Simulation summary

PBEsol on HSE06 geometries run on cubic diamond (C), Mg–vacancy pair (MgC–VC), charge -1, spin 3/2, about C2h symmetry, nucleus: C with 4 C at 1.54 to 1.55 Å, 2.42 Å from the atom with the most spin, mean of 4 alike (remark: the ground state is unsure; not a gapped ground state in this method) finished: A_iso(¹³C) = 7.22 MHz, dipolar part of the ¹³C hyperfine interaction, (A∥ − A_iso)/2 = 1.39 MHz, spin-up minus spin-down electron count in the atom's Voronoi cell = 0.030 electrons